Calculated properties

formula, space group, system, expt., theory, remark, ionization energy [eV]
VNICl3, "P-1, #2", "sheet, 1-layer slab", -, r2SCAN+rVV10, -, 6.84
SnTeS4, "Pmn21, #31", "sheet, 3-layer-thick film", -, PBEsol+D3(BJ), -, 5.92
Hf3SnSe8, "P2/m, #10", "sheet, 2-layer-thick film", -, HSE06+D3, -, 6.30
CsLaTe2, "R3m, #160", "(11-20) slab, 7.0 Å thick film", -, r²SCAN, -, 4.10
Bi2Sb4Se4Te5, "Cm, #8", "sheet, 2-layer-thick film", -, HSE06+D3(BJ), doubtful, 4.96
CaS2O6, -, sheet, -, LDA, -, 8.33
KInSbH, R3m, "(11-20) surface, 13.6 Å film", -, r²SCAN, -, 4.10
SbAsO3, -, "neutral As_Sb in a sheet, 30-atom simulation cell", -, LDA, doubtful, 6.16
CsNaHgF6, "P312, #149", "(11-20) slab, 11.8 Å thick film", -, GGA-PBEsol, -, 7.67
PbCO2Cl, C2/m, "(110) surface, 8.3 Å film", -, r²SCAN, -, 6.83
dittmarite-type KH2MnPO5, -, "(100) slab, 8.5 Å thick film", -, mTASK, not the ground state, 4.67
BaOsF6, "R-3m, #166", "(11-20) slab, 11.3 Å thick film", -, HSE, -, 6.51
YO2, "C2/m, #12", "(010) slab, 3.7 Å thick film", -, LDA, -, 4.81
Ga3Al2As5, I-4m2, "(100) surface, 8.0 Å film", -, HSE03, -, 5.45
KNa2P, -, "(110) film, about 8 Å thick (on the ordered crystal's own axes)", -, r²SCAN, -, 3.10
Hf4ZrS8Te2, -, "neutral Zr_Hf (5-fold site) in a sheet, 30-atom simulation cell", -, HSEsol+SOC, -, 5.53
Ag2GeSSe2, "Cmc21, #36", "(100) slab, 12.1 Å thick film", -, r2SCAN+D3(BJ)-ATM, -, 5.63
ScInS2, -, "(11-20) film, ~7 Å thick, indexed on the ordered crystal's axes, outermost S replaced by Te", -, mTASK, -, 4.66
SrLaAsS, "R3m, #160", "(11-20) slab, 8.6 Å thick film", -, GGA-PBEsol, -, 3.68
Al3As2Sb, "Pmn21, #31", "(010) slab, 12.4 Å thick film", -, r2SCAN+rVV10, -, 5.30
Cu2O, "Pn-3m, #224", "(311) slab, 7.6 Å thick film", Cu2O (Pn-3m): ionisation energy = 5.15 eV (photoemission threshold), HSE, -, 5.70
NaSO4, "P-1, #2", "(001) slab, 5.8 Å thick film", -, SOGGA, -, 6.91
CaTlI3, "P21/m, #11", "sheet, 1-layer slab", -, vdW-DF-cx, -, 5.82
Cd2ZnSe3, P31m, "(10-10) surface, 6.3 Å film", -, GGA-PBEsol, -, 5.93